Simulation summary

Formula	Space group	Theory	Remark	Formation energy from the elements [eV per atom]
K2Pb3P	R-3m, rhombohedral	WC	doubtful: it includes the strain energy of another functional's geometry	-0.13